Simulation summary

| formula | space group | theory | remark | net spin moment [μ_B/atom] |
|---|---|---|---|---|
| rhombohedral SnSbSe₃ | R3m | r²SCAN+rVV10 | - | 0.0 |
| cubic Sm-Pt-In compound SmPt₄In | F-43m | r2SCAN | 4f moments left out | 0.0 |
| orthorhombic iron oxyhydroxide (FeO(OH)) | Pna2₁ | r2SCAN | - | 0.0 |
| ZnSiAs2 | P-4m2 | r2SCAN | - | 0.0 |
| tetragonal BaNdCo₂O₆ (barium neodymium cobalt oxide) | P4/mmm | PBE | 4f moments left out | 0.4 |
| hexagonal Hf-Cu-Sn compound Hf₅CuSn₃ | P6₃/mcm | PBEsol | - | 0.0 |
| GdYb4O5 | I4/mmm | r2SCAN | - | 0.0 |
| orthorhombic CsRbCoO₃ (cesium rubidium cobalt oxide) | Ama2 | r²SCAN+U | - | 0.0 |
| rhombohedral Gd-Mg compound Gd₂Mg₁₅ | R-3m | PBE | - | 0.0 |
| tetragonal Cs-K-Au-Sn compound CsK₄AuSn₄ | I-4 | r2SCAN | - | 0.0 |
| Cs2PdI4 | I4/mmm | r²SCAN+rVV10 | - | 0.0 |
| Na6Si2O7 | P1 | r2SCAN | - | 0.0 |
| tetragonal CrNiIO₆ | P4₂nm | r²SCAN+U | - | 0.0 |
| monoclinic LiScTiO₄ (lithium scandium titanium oxide) | P2/c | r2SCAN | - | 0.0 |
| cubic Ti₃VC₄ (titanium vanadium carbide) | Pm-3m | r2SCAN | - | 0.0 |
| hexagonal Y-Mn-Fe compound YMn₃Fe₂ | P6/mmm | r2SCAN | - | 1.4 |